amorphous In-Zn-O with In:Zn = 1:3, Zn atom (neighbours O at 1.98, 2.06, 2.08 and 2.32 Å; H at 1.71 Å; nearest metal Zn at 2.82 Å; 1.71 Å from the defect) at interstitial H (charge -1; as H on metal; nearest metals Zn at 1.7 Å, Zn at 1.8 Å, In at 2.7 Å, Zn at 2.7 Å and Zn at 2.9 Å)
functional: LAK on r2SCAN geometries
remark: such values missed their lab check; a learned potential made the glass; usually not the lowest form at this charge
⁶⁷Zn quadrupole coupling constant (C_Q): -21.8 MHz
EFG tensor asymmetry: 0.74

a-InGaZnO4 model prepared by cooling at 270 K/ps, Zn atom (bonded to 4 O; 2.60 Å from the defect) at interstitial H (charge -1; as a hydroxyl; nearest metals Zn at 2.6 Å, In at 2.7 Å, In at 2.7 Å, In at 2.7 Å and In at 2.9 Å)
functional: LAK on r2SCAN geometries
remark: such values missed their lab check; a learned potential made the glass; it may ionize in a larger cell; metals trap two of the electrons, and in HSE06 such forms are almost never as stable as charge +1
⁶⁷Zn quadrupole coupling constant (C_Q): 29.6 MHz

In-Ga-Zn oxide (amorphous, 3:1:2 metal atomic ratio), Zn atom (bonded to 4 O; 3.67 Å from the defect) at an O vacancy holding two H (charge +2; as one H on metal and a hydroxyl; the missing O was bonded to 1 In, 1 Ga and 2 Zn; nearest metals Zn at 1.7 Å, Ga at 2.0 Å, Zn at 2.1 Å, In at 3.0 Å and Ga at 3.4 Å)
functional: HSE06 on r2SCAN geometries
remark: such values missed their lab check; a learned potential made the glass; includes a lasting rearrangement of the glass; the sign means little, as η is near 1
⁶⁷Zn quadrupole coupling constant (C_Q): -19.2 MHz

In-Ga-Zn oxide (amorphous, 1:1:4 metal atomic ratio), Zn atom (bonded to 4 O at 1.88 to 2.08 Å), pristine structure from quench run 3
functional: LAK on r2SCAN geometries
remark: such values missed their lab check; a learned potential made the glass
⁶⁷Zn quadrupole coupling constant (C_Q): -24.8 MHz